DFT results

Crystal  System  Method  Remark  Result
SiH3SiH2SiH2 adsorbed on Si-terminated IrSi(011) (axes b < a < c) precovered with 4.4 PF3 per nm²  1.57 nm² cell  RPBE//rev-vdW-DF2  the same calculation in rev-vdW-DF2 missed its lab check on clean surfaces  formation energy (reference species: SiH4(g), H2(g)) 1.25 eV
O vacancy near the interface of Al2O3/SiO2 on Si(001)  0.0 Å into the amorphous SiO2 from interface 4, the lower (001) face of Si against SiO2, at a site bonded to 2 Si, Fermi level at the VBM of Si, against O2 molecules  HISS  one site in one model; not checked against measurements  formation energy, charge state 0 4.88 eV
N vacancy in the near-interface region of SiO2 on polar-face GaN  5.9 Å into the GaN from interface 2, the N face, (000-1), of GaN against SiO2, at a site bonded to 4 Ga, Fermi level at the VBM of GaN, against N2 molecules  HISS  one site in one model; not checked against measurements  formation energy, charge state +2 0.31 eV; formation energy, charge state +1 1.14 eV; formation energy, charge state 0 4.60 eV; formation energy, charge state -1 8.11 eV
interstitial C near the SiO2/4H-SiC interfaces on both polar faces (model 3)  4.9 Å into the amorphous SiO2 from interface 1, the Si face, (0001), of 4H-SiC against SiO2, bonded to 1 O + 1 Si at charge +2, bonded to 1 O + 2 Si at charge -1, Fermi level at the VBM of 4H-SiC, against graphite  DFT (r2SCAN)  one site in one model; not checked against measurements  formation energy, charge state +1 4.91 eV
near-interfacial Al-site In in a heterostructure of amorphous Al2O3 on bixbyite-phase In2O3(001)  0.9 Å into the amorphous Al2O3 from interface 1, at a site bonded to 4 O, Fermi level at the VBM of bixbyite In2O3, against tetragonal In and fcc Al  hybrid DFT (HSE06)  one site in one model; a hybrid's energy for a metal is a doubtful reference; not checked against measurements  formation energy, charge state 0 4.61 eV
RhCl on Al/Rh-terminated RhAl(110) with 4.9 preadsorbed I atoms/nm²  1.01 nm² cell  RPBE//rev-vdW-DF2  the same calculation in rev-vdW-DF2 missed its lab check on clean surfaces  formation energy w.r.t. Rh(s) + HCl(g) + H2(g) 0.09 eV; ΔE_ads relative to the clean surface (positive = weaker adsorption) 0.06 eV
ZrI2 adsorbed on Al-terminated D023-ZrAl3(110)  -  RPBE//rev-vdW-DF2  the same calculation in rev-vdW-DF2 missed its lab check  formation energy w.r.t. Zr(s) + HI(g) + H2(g) -3.62 eV
cyclo[CCH2CH2CHCHCH2CH2CH] adsorbate on the Al/Cu-terminated (101) surface of the θ phase of CuAl2  -  rev-vdW-DF2  this method missed its lab check  formation energy (reference species: CH4(g), H2(g)) 7.67 eV
interstitial oxygen close to the interface of a-SiO2 on 1L MoS2  0.2 Å into the monolayer MoS2 from interface 1, bonded to 1 S at charge 0, bonded to 1 S at charge -2, Fermi level at the VBM of monolayer MoS2, against O2 molecules  HSE06+D3(BJ)  one site in one model; not checked against measurements  formation energy, charge state 0 -0.74 eV
C2H5 adsorbed on Ru(0001) precovered with 1.9 chd per nm²  1.59 nm² cell, chd: 1,3-cyclohexadiene  rev-vdW-DF2  this method missed its lab check on clean surfaces  formation energy (reference species: CH4(g), H2(g)) 0.93 eV
atomic C adsorbed on Ru/Si-terminated CsCl-type RuSi(110) precovered with 14.4 Si per nm²  0.97 nm² cell  rev-vdW-DF2  this method missed its lab check on clean surfaces; the surface itself rearranges  formation energy (reference species: CH4(g), H2(g)) 1.61 eV; ΔE_ads relative to the clean surface (positive = weaker adsorption) -0.57 eV
Hf/N-terminated HfN(100) with adsorbed Hf(NH2)(HF)F3  -  r2SCAN+rVV10//rev-vdW-DF2  the same calculation in rev-vdW-DF2 missed its lab check; some starts fell apart, so it may be short-lived  formation energy relative to Hf(s), HF(g), NH3(g) and H2(g) -10.43 eV